Calculated properties

We ran HSE06 on a defect pair of a La-on-Hf substitution and a W-on-Hf substitution (La$_{Hf}$–W$_{Hf}$) in monoclinic HfO$_2$ in P2$_1$/c (charge -2, spin 3/2, about C1 symmetry, nucleus: La with 7 O at 2.24 to 2.48 Å, part of the defect, 3.83 Å from the atom with the most spin) and found that its spin-up minus spin-down electron count in the atom's Voronoi cell is 0.010 electrons, its l = 1 component of the spin population in the atom's PAW sphere is 0.001 electrons, its atomic d spin population ρ$_d$ (PAW sphere) is 0.006 electrons and its f-orbital spin population in the atom's PAW sphere is 0.003 electrons.